r2SCAN meta-GGA gives the (10-10) surface of BaZn3ScGaO7 (P63mc) (ending in 2 O over BaZnScO) a calculated surface gap of 1.88 eV.
r²SCAN with HSE06 band edges gives a Ca-on-Ga antisite defect (Ca_Ga) in orthorhombic CaGa2Se4 (calcium selenogallate) (Fddd) (site 32h at 0.08 0.3 0.25) (remark: further charges may be stable) a (0/-) thermodynamic transition level above the valence band edge of 0.72 eV and a (0/-) thermodynamic transition level below the conduction band edge of 2.31 eV.
r2SCAN meta-GGA predicts that tetragonal ZnMgSi2As4(110) (I-4) (terminated by MgSiAs2 over As, from the bulk band edges) has a CBM depth below vacuum of 3.6 eV.
r2SCAN meta-GGA gives the Lu–Si exchange defect in monoclinic Lu2Si2O7 (lutetium pyrosilicate) (C2/m) (charge: 0) a site-exchange energy for two neighboring atoms of 4.27 eV.